Simulation summary

According to r2SCAN, a Ga atom (bonded to 4 O; 3.89 Å from the defect) at an O vacancy holding one H (charge -1; as H on metal; the missing O was bonded to 2 Ga and 1 Zn; nearest metals In at 2.0 Å, In at 2.1 Å, In at 2.4 Å, Ga at 2.8 Å and Ga at 3.5 Å) in non-crystalline InGaZnO₄ (remark: such values missed their lab check; a learned potential made the glass; it may ionize in a larger cell; metals trap two of the electrons, and in HSE06 such forms are almost never as stable as charge +1) has a ⁷¹Ga quadrupole coupling constant (C_Q) of -25.9 MHz and a quadrupolar asymmetry of 0.11.